Calculated properties

VC (P6_3/mmc)
functional: DFT (PBE)
formation energy: -0.43 eV/atom
measured: VC (B1, Fm-3m): formation enthalpy -105.1 kJ/mol, or -0.5446 eV/atom (298 K)

CsBaPtAu (F-43m)
functional: r²SCANh
formation energy: -0.43 eV/atom

Ta3GdO9 (P321)
functional: DFT (PBE)
formation energy: -2.97 eV/atom

monoclinic BiBaO3 (C2/m)
functional: DFT (r2SCAN)
formation energy: -2.00 eV/atom

NaSnP (P63mc)
functional: DFT (PBE)
formation energy: -0.30 eV/atom

Fe2PbNaO6 (P312)
functional: DFT (r2SCAN)
formation energy: -1.33 eV/atom

P2O2NH7 (P1)
functional: r²SCAN+D4
formation energy: -0.63 eV/atom

Na3FeO3 (P-1)
functional: DFT (r2SCAN)
formation energy: -1.65 eV/atom